| Crystal | Symmetry | Functional | ρ [g/cm^3] | Average nearest-neighbor distance [Å] | Lattice parameter a [Å] | Lattice parameter b [Å] | Unit-cell edge length c [Å] | avg. NN distance at the Ag site (12 neighbors) [Å] |
|---|---|---|---|---|---|---|---|---|
| VAg | Pmma | GGA-PBEsol | 8.925 | 2.617 | 4.451 | 2.617 | 5.075 | 2.771 |